Simulation summary

| Formula | Symmetry | System | experiment | Theory | Theoretical band gap [eV] |
|---|---|---|---|---|---|
| Li₂PbGeTe₄ | #121 | - | - | r2SCAN | 0.70 |
| ordered Mg₀.₇₅Zn₀.₂₅O | #187 | +2% uniaxial strain along [11-20] | - | WC | 2.31 |
| Hf2ZrTi3Nb3Pd3 | Cmm2 | - | - | HSE06 | 0.00 |
| W₃MoSe₄Te₄ | #25 | - | - | HSE12s | 1.24 |
| barium gold silicide BaAu₃Si | #107 | - | - | LDA (VWN) | 0.00 |
| yttrium tungsten boride YW₂B₆ | #191 | - | - | OFR2 | 0.00 |
| MgInIBrCl | Pmmm | - | - | TPSSh | 2.82 |
| strontium silver arsenide Sr₄AgAs | #10 | - | - | HSE06+D3(BJ) | 0.00 |
| Ba-Co-In compound BaCoIn₃ | #221 | on the lattice of BaRuIn3 | - | HSE06 | 0.00 |
| hexagonal diamond Sn | - | -1.5% biaxial strain in the (0001) plane, other dimensions held | unstrained Sn (α): band gap 0.0 eV (300 K, direct) | HSE06 | 0.00 |
| La-Pd-Cd compound LaPd₂Cd | #166 | - | - | r2SCAN | 0.00 |
| strontium aluminum arsenide Sr₃Al₂As₄ | #15 | -0.75% biaxial strain in the (100) plane | - | PBEsol+D3(BJ) | 1.11 |
| silver lithium rhodium hydride Ag₂LiRhH₆ | #164 | - | - | HSE06 | 1.81 |
| H₂AlBr₅ | #1 | - | - | r2SCAN+D3(BJ) | 4.89 |
| indium gallium aluminum antimonide InGaAl₂Sb₄ | #82 | - | - | HSE06 | 1.27 |
| K2NiF4-type Ca2SiO4 | I4/mmm | +0.8% uniaxial strain along [110] | - | HSE06 | 6.18 |